First-principles data

AlSb(110) with a TiSi2(010) (Fddd) overlayer | r2SCAN+rVV10 with HSE06 band edges (remark: this method failed a lab check: a barrier's change between two metals on one substrate) | n-type barrier height: 0.957 eV | p-type barrier height: 0.598 eV
PbF2(111) (fluorite structure)/Cu(111) interface | r2SCAN+rVV10 with HSE06 band edges | n-type barrier height: 2.32 eV
Pm-3n V3Sb(100) on Immm K2PtS2(001) | r2SCAN+rVV10 with HSE06 band edges (remark: this method failed a lab check: a barrier's change between two metals on one substrate) | n-type barrier height: 0.446 eV | p-type barrier height: 1.96 eV
CaO2(001) with a MoSi2(001) overlayer | r2SCAN+rVV10 with HSE06 band edges (remark: this method failed a lab check: a barrier's change between two metals on one substrate) | n-type barrier height: 4.28 eV | p-type barrier height: 0.834 eV